Ag$_{2}$SnPbTe$_{4}$ (space group Fmm2), in the Ag$_{2}$SnGeTe$_{4}$ lattice by HSE06 hybrid DFT (remark: doubtful) => calculated direct band gap 1.138 eV
Cs$_{4}$Hg$_{4}$Tl$_{4}$BiSb$_{3}$ (space group R3m), in the Cs$_{4}$Na$_{4}$Tl$_{4}$BiSb$_{3}$ lattice by HSE06 hybrid DFT => calculated VBM–CBM gap 0.00 eV
Ag$_{2}$GeSTe$_{2}$ (space group Cmc2$_{1}$), +1.6% [100] uniaxial strain, lateral dimensions fixed by r2SCAN meta-GGA => threshold energy for strong absorption (10 per micrometer) 0.993 eV, reflectance R at λ = 589 nm 29.73 %, RI at 589 nm 2.883, imaginary part of the refractive index at 589 nm 1.155, RI at 193 nm 1.755, imaginary part of the refractive index at 193 nm 1.926
VWO$_{5}$ (space group Cm) by DFT (PBEsol) => mean density of states in a window of roughly ±0.2 eV centred on E$_{F}$ 0.322 states/eV per atom, spin polarization near the Fermi level 86.41 %, maximum local spin moment 0.699 μB